polar o-Hf0.5Zr0.5O2 co-doped on the cation sublattice with Al (6.25%) and Ta (6.25%), (001) film at 0% biaxial strain, one quasi-random Hf14Zr14Al2Ta2O64 cell, lowest unconstrained path found for polarization reversal in 32 formula units by LDA (remark: not checked against measurements) -> switching barrier 37.8 meV per formula unit